Computed values

rearranged form of amorphous Si3N4 with NH2 and NH, recoil ejection of N from the surface, kick along the outward normal to the N atom, which has 3 N-Si bonds to the surface and lies 2.80 Å below the highest atom, 1.16 nm² cell at 0 K, one trajectory after a recoil of 11.79 eV / r2SCAN molecular dynamics (remark: a learned potential made the glass) / restoring force on N at 4.35 fs: 6.97 eV/Å / restoring force on N at 9.57 fs: 8.87 eV/Å / restoring force on N at 17.35 fs: 2.49 eV/Å / restoring force on N at 27.85 fs: 1.11 eV/Å / restoring force on N at 41.35 fs: 0.33 eV/Å / restoring force on N at 57.85 fs: 0.15 eV/Å
clean GaN(10-10), recoil ejection of N from the surface, single trajectory, N bonded to 4 Ga atoms of the slab and 0.91 Å lower than the highest atom, given 9.16 eV of kinetic energy along the outward normal, 0.99 nm² supercell, T = 0 K / r2SCAN molecular dynamics / restoring force on N at 4.89 fs: 2.54 eV/Å / restoring force on N at 10.14 fs: 2.88 eV/Å / restoring force on N at 14.96 fs: 4.48 eV/Å / restoring force on N at 21.94 fs: 2.51 eV/Å / restoring force on N at 30.68 fs: 2.41 eV/Å / restoring force on N at 42.5 fs: 1.72 eV/Å